Calculated properties

According to DFT-PBEsol, HfMn2Ni9 (P4/mmm) has a minimum optical phonon frequency ω_min at the Γ point (imaginary modes negative) of 100.3 cm-1.
At the DFT-PBEsol level, Ag8Al (I4/mmm) shows an isotropic shear modulus μ (Hill approximation) of 34.05 GPa, an isotropic Young's modulus in the Voigt–Reuss–Hill (VRH) scheme of 93.30 GPa, an elastic stiffness constant C11 of 180.3 GPa, an elastic stiffness constant C12 of 73.03 GPa, an elastic stiffness constant C13 of 106.6 GPa and an elastic stiffness constant C33 of 144.9 GPa.